First-principles data

* SrCdBiH (P-3m1), element: Sr: PBEsol, harmonic root-mean-square displacement of Sr along one axis at 298 K by PBEsol 0.158 Å
* SrGaSnH (P3m1), element: Sr: PBEsol, harmonic root-mean-square displacement of Sr along one axis at 298 K by PBEsol 0.113 Å